With r2SCAN, we obtain for Mg2CuAlSe4 (space group #121) (+3% biaxial strain in the (100) plane, other dimensions held) an elastic strain energy of 16.02 meV/atom and an average in-plane stress (tensile positive) of 3.359 GPa.